DFT results

Within r2SCAN, interstitial F in WN (Pm-3m) (most stable site, F takes a site of N and pushes that atom out, F next to 4 W and 1 N, host N displaced off the lattice sites, F taken from HF with release of H2) (remark: not checked against measurements; the lowest interstitial has a host atom off its site, which may take a high barrier to reach; in the undisturbed crystal it would dissolve less, bind to vacancies much more strongly and perhaps move faster) is found to have a solution energy (without zero-point energy) of 1.62 eV and a solution energy (with zero-point energy) of 1.57 eV.

The V_Al–F complex in Mo3Al (Pm-3n) (F neighboring 5 Mo, incl. Al vacancy formation, μ_F from HF with H2 as product, μ_Al from pure Al) was studied in RPBE on rescaled r2SCAN geometries (remark: not checked against measurements), where its solution energy (without zero-point energy) equals 5.27 eV and its solution energy (with zero-point energy from r2SCAN) equals 5.21 eV.

Within RPBE on r2SCAN geometries, Au incorporated on the Ti sublattice in Ti5Si3 (pentatitanium trisilicide) (P6_3/mcm) (most stable of the symmetry-inequivalent sites, chemical-potential limits from the pure elements or the onset of spontaneous vacancies, other compounds neglected) (remark: not checked against measurements) is found to have a solution energy (Ti-rich, Au from bulk Au) of 1.27 eV and a solution energy (Si-rich, Au from bulk Au) of 0.07 eV.

Within r2SCAN+rVV10, one Xe atom in densified amorphous SiO2 (at one cell's lowest site, centred 2.77 Å from the nearest atom of the undisturbed glass, closest contact Xe to O 3.00 Å) (remark: not checked against measurements; the glass is a bond-switching model) is found to have a solution energy (from the free gas, negative if bound) of 0.77 eV and a zero-point correction to the solution energy of 0.02 eV.